Calculated properties

compound	space group	functional	ΔH_f [eV per atom]
MgTiO2	R-3m, No. 166	r²SCAN	-2.72
ZnGa2SiO6	P2/m	r²SCAN	-2.26